Calculated properties

With MS1, we obtain for the RhPt2Bi4(001) surface (C2/m) (slab thickness = 12.1 Å) a DOS near E_F (about ±0.2 eV) of 0.576 states/eV per atom.
With TM, we obtain for the (0001) surface of PtCu3 (P63/mmc) (4.2 Å film) (remark: doubtful) a DOS near E_F (about ±0.2 eV) of 0.456 states/eV per atom.
Calculations on the ScZrSnC(11-20) surface (P-6m2) (slab thickness = 8.3 Å) with PBEsol yield a DOS near E_F (about ±0.2 eV) of 0.651 states/eV per atom.
With r2SCAN, we obtain for LaRhGeO (P4/nmm) a DOS near E_F (about ±0.2 eV) of 0.255 states/eV per atom.
With PBEsol, we obtain for the (110) surface of ZrTiPd2 (P4/mmm) (13.0 Å film) a DOS near E_F (about ±0.2 eV) of 1.047 states/eV per atom.
With PBEsol, we obtain for La3RhIn3Sn2 (P-62m) a DOS near E_F (about ±0.2 eV) of 0.407 states/eV per atom, a Voigt–Reuss–Hill shear modulus of 43.43 GPa, an E_Hill of 107.9 GPa, an elastic tensor component C11 of 114.1 GPa, an elastic tensor component C12 of 41.20 GPa and an elastic tensor component C13 of 48.90 GPa.
With PBEsol, we obtain for the Hf2Ga2Al(100) surface (Fdd2) (slab thickness = 9.3 Å) a DOS near E_F (about ±0.2 eV) of 0.652 states/eV per atom.
Calculations on the Sc4TiO4Se4(001) surface (C2/m) (slab thickness = 16.2 Å) with PBEsol yield a DOS near E_F (about ±0.2 eV) of 0.071 states/eV per atom.